{"compound": "monoclinic Ga2O3", "system": "Re-on-Ga substitution, charge +2, spin 1, on the Ga site with 6 O at a mean 2.00 Å, about C1 symmetry, nucleus: Ga with 6 O at 1.90 to 2.18 Å, 3.14 Å from the atom with the most spin", "method": "DFT-HSE06", "remark": "the isotropic part lacks core polarization", "gallium-69 hyperfine parameter along the principal axis of weakest coupling [MHz]": 60.5, "middle principal value of A(⁶⁹Ga) by magnitude [MHz]": 60.7, "gallium-69 hyperfine parameter along the principal axis of strongest coupling [MHz]": 66.6}
{"compound": "wurtzite GaN", "space_group": "P63mc", "system": "Ga vacancy next to a Mn-on-Ga substitution, charge -3, spin 2, about Cs symmetry, nucleus: Ga with 4 N at 1.87 to 1.97 Å, 3.14 Å from the atom with the most spin, mean of 2 alike", "method": "DFT-HSE06", "remark": "may be spin-contaminated; the isotropic part lacks core polarization", "gallium-69 hyperfine parameter along the principal axis of weakest coupling [MHz]": 37.3, "middle principal value of A(⁶⁹Ga) by magnitude [MHz]": 39.1, "gallium-69 hyperfine parameter along the principal axis of strongest coupling [MHz]": 43.3}
{"compound": "zincblende GaP", "system": "Ga vacancy next to a N-on-P substitution, charge -1, spin 1, about C3v symmetry, nucleus: Ga with 4 P at 2.36 to 2.39 Å, 2.36 Å from the atom with the most spin, mean of 6 alike", "method": "DFT-HSE06", "remark": "the isotropic part lacks core polarization", "gallium-69 hyperfine parameter along the principal axis of weakest coupling [MHz]": -1.66, "middle principal value of A(⁶⁹Ga) by magnitude [MHz]": -10.6, "gallium-69 hyperfine parameter along the principal axis of strongest coupling [MHz]": -12.0}
{"compound": "zincblende GaAs", "system": "Co-on-Ga substitution, charge -1, spin 3/2, about Td symmetry, nucleus: Ga with 4 As at 2.45 to 2.46 Å, 6.92 Å from the atom with the most spin, mean of 12 alike", "method": "DFT-HSE06", "remark": "the isotropic part lacks core polarization", "gallium-69 hyperfine parameter along the principal axis of weakest coupling [MHz]": 0.91, "middle principal value of A(⁶⁹Ga) by magnitude [MHz]": 0.93, "gallium-69 hyperfine parameter along the principal axis of strongest coupling [MHz]": 1.12}